Computed values

Crystal  Case  Theory  d_avg of the bonds involved in the stretching mode [Å]  k_∥ (Cartesian, interatomic, along the bond) [eV/Å²]
(101) surface of α-cristobalite SiO2 with 4.9 Q³ silanols/nm²  band of the Si-O stretch of OH bonded to Hf and Si (one mode per cell) at the reacting site before the step O-HfCl3* + Me2NNH2 → O-HfCl2(NHNMe2)* + HCl (earlier: HfCl4 binds at O-H and loses Cl as HCl), lateral cell size 1.6 nm²  r²SCAN+rVV10  1.675  18.7